The (110) surface of TiIrPdCu (F-43m) (6.4 Å film) was studied in r2SCAN+SOC, where its work function Φ equals 4.6 eV.
orthorhombic TiTaMo2 (1 1 0) (Cmcm) (10.3 Å film) was studied in hybrid DFT (HSE06), where its work function Φ equals 4.1 eV.
Within DFT (PBEsol), a (10-10) slab of Rh2In2Sn (about 8 Å thick (on the ordered crystal's own axes), with Al for the outermost In) is found to have a work function Φ of 4.6 eV.
Within DFT (r2SCAN), monoclinic Ag2In3 (1 0 0) (C2/m) (9.0 Å film) is found to have a work function Φ of 4.2 eV.